DFT results

With PBEsol, we obtain for monoclinic Mg3CdBeSeTe4 (Cm) a GH of 14.71 GPa, an E_Hill of 39.42 GPa, an isotropic Poisson ratio (VRH) of 0.340, a speed of sound (longitudinal, polycrystalline) of 3.709 km s⁻¹ and a S-wave velocity of the polycrystalline material of 1.826 km s⁻¹. With PET-OMAD-S (machine-learned potential), we obtain for monoclinic Sc2Au2Zn3 (C2/m) a GH of 39.91 GPa, an E_Hill of 106.2 GPa, an isotropic Poisson ratio (VRH) of 0.330, a speed of sound (longitudinal, polycrystalline) of 4.095 km s⁻¹, a S-wave velocity of the polycrystalline material of 2.061 km s⁻¹ and a θD from elastic constants of 266.7 K. Calculations on trigonal Na2SrMnP2O8 (P-3m1) with SevenNet-l3i5 (machine-learned potential) yield a GH of 22.31 GPa, an E_Hill of 60.99 GPa, a single-crystal elastic constant C11 of 128.4 GPa, a single-crystal elastic constant C12 of 70.71 GPa, a single-crystal elastic constant C13 of 47.39 GPa and a single-crystal elastic constant C33 of 108.1 GPa. With PET-OMat-S (machine-learned potential), we obtain for CaNi2Pd2Pb6 (Amm2) a GH of 17.24 GPa, an E_Hill of 47.38 GPa, an isotropic Poisson ratio (VRH) of 0.374, a speed of sound (longitudinal, polycrystalline) of 2.863 km s⁻¹, a S-wave velocity of the polycrystalline material of 1.285 km s⁻¹ and a θD from elastic constants of 151.0 K. Calculations on Cs4HgP2 (R-3m) with PET-OMAD-S (machine-learned potential) yield a GH of 6.22 GPa, an E_Hill of 16.36 GPa, a single-crystal elastic constant C11 of 23.27 GPa, a single-crystal elastic constant C12 of 10.33 GPa, a single-crystal elastic constant C13 of 8.09 GPa and a single-crystal elastic constant C33 of 35.15 GPa. With PET-OMat-S (machine-learned potential), we obtain for GaAlAsSb (Pmc21) a GH of 31.95 GPa, an E_Hill of 79.93 GPa, an isotropic Poisson ratio (VRH) of 0.251, an empirically predicted hardness HV of 4.825 GPa, a speed of sound (longitudinal, polycrystalline) of 4.599 km s⁻¹ and a S-wave velocity of the polycrystalline material of 2.653 km s⁻¹. With PET-OMat-S (machine-learned potential), we obtain for tetragonal Co5CuAl4 (P4/mmm) a GH of 99.00 GPa, an E_Hill of 249.6 GPa, a single-crystal elastic constant C11 of 250.5 GPa, a single-crystal elastic constant C12 of 137.7 GPa, a single-crystal elastic constant C13 of 132.2 GPa and a single-crystal elastic constant C33 of 260.3 GPa. With PET-OMat-S (machine-learned potential), we obtain for cubic Ta3TiMn8In4 (Pm-3m) a GH of 74.17 GPa, an E_Hill of 178.3 GPa, a single-crystal elastic constant C11 of 171.3 GPa, a single-crystal elastic constant C12 of 63.87 GPa, a single-crystal elastic constant C44 of 92.08 GPa and an isotropic Poisson ratio (VRH) of 0.202.